DFT results

- WMoTeSe3 (P1, no. 1): r2SCAN+rVV10 mh* (harmonic average over directions) 1.018 m_0
- defect chalcopyrite ZnGa2Se4: LDA mh* (harmonic average over directions) 0.250 m_0
- Tl2CdSnTe4 (I-42m, no. 121), -1.5% uniaxial strain along [110]: GGA-PBE mh* (harmonic average over directions) 0.425 m_0, E_strained − E_unstrained 0.689 meV per atom, σ_uniaxial (tensile > 0) -0.409 GPa
- Sn3GeO8 (Immm), +1.5% biaxial strain in the (100) plane: TPSS mh* (harmonic average over directions) 1.415 m_0
- Y4MgZnSe8 (F-43m, no. 216), at 2 GPa: vdW-DF mh* (harmonic average over directions) 0.440 m_0
- ZnN2H4S (P21, no. 4): GGA-PBEsol (remark: doubtful) mh* (harmonic average over directions) 0.670 m_0
- Hf3S4Se2 (P3m1, no. 156): optB86b-vdW mh* (harmonic average over directions) 0.307 m_0, energy per atom referenced to the P-3m1-ordered phase with 33% unlike pairs -0.065 meV per atom
- Ga7As6Sb (I-4m2, no. 119), -1.6% biaxial strain in the (001) plane: GGA-PBEsol (remark: doubtful: the gap is so narrow that the bands may be inverted) mh* (harmonic average over directions) 0.048 m_0
- KNaCl2 (P-3m1, no. 164), -0.75% biaxial strain in the (0001) plane: GGA-PBE mh* (harmonic average over directions) 1.496 m_0, E_strained − E_unstrained 0.597 meV per atom, mean in-plane stress σ∥ (positive = tensile) -0.310 GPa
- MgZnSe2 (P3m1, no. 156): GGA-PBEsol mh* (harmonic average over directions) 0.337 m_0
- TiSi2O6 (C222, no. 21): optB88-vdW mh* (harmonic average over directions) 2.006 m_0
- BaSrO2 (R-3m, no. 166), -4.5% biaxial strain in the (0001) plane, other dimensions held: GGA-PBE (remark: doubtful) mh* (harmonic average over directions) 0.978 m_0
- HfZrN2Br2, freestanding sheet: GGA-PBEsol mh* (harmonic average over directions) 1.417 m_0
- Si2N2O (Cmc21, no. 36), +3% biaxial strain in the (100) plane, other dimensions held: r²SCAN mh* (harmonic average over directions) 2.282 m_0
- Sc3InGa2N6 (C2/c, no. 15): LAK (remark: doubtful) mh* (harmonic average over directions) 0.734 m_0
- In3Ga2P5 (I-4m2), +1.2% uniaxial strain along [100]: GGA-PBE mh* (harmonic average over directions) 0.139 m_0, E_strained − E_unstrained 0.991 meV per atom, σ_uniaxial (tensile > 0) 1.139 GPa